Simulation summary

When Cd₃ZnS₃Te (space group P3m1) is calculated with DFT-LDA (remark: doubtful: it includes the strain energy of another functional's geometry), the energy of formation is -0.5 eV per atom. We ran DFT (PBEsol) on Ti2N2Se (space group P-3m1) and found that its energy of formation is -1.4 eV per atom. When RuNiGe (space group P4/nmm) is calculated with AM05, the energy of formation is -0.1 eV per atom. When Ca₃Si₅ (space group P6̄2m) is calculated with r²SCAN+D3(BJ), the energy of formation is -0.5 eV per atom. We ran DFT (PBEsol) on MgZn₂S₂Te (space group P3m1) and found that its energy of formation is -0.8 eV per atom. We ran DFT (PBEsol) on Ti₆AuTe₂ (space group P6̄2m) and found that its energy of formation is -0.5 eV per atom. We ran PET-OMat-S (machine-learned potential) on Rb₂Na₂HfS₄ (space group C222) and found that its energy of formation is -1.3 eV per atom. When Al2Ga2GeO8 (space group C2/m) is calculated with r²SCAN+D3(BJ)-ATM (remark: doubtful: it includes the strain energy of another functional's geometry), the energy of formation is -2.5 eV per atom. We ran HSE06 hybrid DFT on Lu₂AlSn₃O₆ (space group C2/m) and found that its energy of formation is -2.3 eV per atom. We ran HSE06 hybrid DFT on TaTi₂Ru (space group P4/mmm) (remark: doubtful: it includes the strain energy of another functional's geometry) and found that its energy of formation is -0.5 eV per atom. When MgLa2HfO6 (space group R-3) is calculated with LAK (remark: doubtful: it includes the strain energy of another functional's geometry), the energy of formation is -3.7 eV per atom. When K₂MoO₂S₂ (space group C2/c) is calculated with MS0 (remark: doubtful: it includes the strain energy of another functional's geometry), the energy of formation is -1.6 eV per atom. We ran DFT-LDA on Ti₂AuH₂ (space group I4/mmm) and found that its energy of formation is -0.6 eV per atom. We ran BEEF-vdW on ZrWSn₂S₈ (space group C2/m) and found that its energy of formation is -0.7 eV per atom. We ran MS-B86bl on Rh₃Sb (space group P6₃/mmc) and found that its energy of formation is -0.3 eV per atom. When CdZn₂Se₃ (space group Cc) is calculated with HSE06 hybrid DFT, the energy of formation is -0.8 eV per atom. We ran HSE06 hybrid DFT on CoZnSi (space group P2₁/m) (remark: doubtful: it includes the strain energy of another functional's geometry) and found that its energy of formation is 0.0 eV per atom. When NaCuZnSnSe₄ (space group I4̄) is calculated with r2SCAN meta-GGA, the energy of formation is -0.6 eV per atom. We ran r²SCAN+rVV10 on CeSn₃O₈ (space group Pm3̄m) and found that its energy of formation is -2.2 eV per atom. We ran DFT-LDA on Co₃PtSi₄ (space group R3) and found that its energy of formation is -0.6 eV per atom. When Mg2Zr3Cu (space group P4/mmm) is calculated with DFT-LDA (remark: doubtful: it includes the strain energy of another functional's geometry), the energy of formation is 0.0 eV per atom. We ran DFT (PBEsol) on GaAl₃P₂As₂ (space group Pmm2) and found that its energy of formation is -0.5 eV per atom. When MgSnCu4 (space group F-43m) is calculated with MS-B86bl, the energy of formation is -0.2 eV per atom. When LaInSe2 (space group P21) is calculated with HSE06 hybrid DFT, the energy of formation is -1.5 eV per atom. We ran MACE-MPA-0 (machine-learned potential) on Rh2ZnMg (space group P4/mmm) and found that its energy of formation is -0.4 eV per atom. In the lab, Cu2Zn3 (phase not stated) shows a formation enthalpy of -16 kcal/mol, or -0.139 eV/atom (298 K). When Cu2Zn3 (space group R-3m) is calculated with PET-MAD-S 1.6 (machine-learned potential), the energy of formation is -0.1 eV per atom. When Hf₂PdAl₃ (space group R3̄m) is calculated with rev-vdW-DF2, the energy of formation is -0.7 eV per atom. We ran MACE-MPA-0 (machine-learned potential) on RbLaO2 (space group P63/mmc) and found that its energy of formation is -2.7 eV per atom. When Ta₅Ni₂ (space group I4/mmm) is calculated with r2SCAN meta-GGA, the energy of formation is -0.1 eV per atom. We ran r2SCAN meta-GGA on CdZn3Si2O8 (space group R-3m) and found that its energy of formation is -2.1 eV per atom. When Ni2CuMg3 (space group P-3m1) is calculated with HSE06 hybrid DFT, the energy of formation is -0.1 eV per atom. When Hg₂PCl₂ (space group C2/m) is calculated with WC, the energy of formation is -0.5 eV per atom.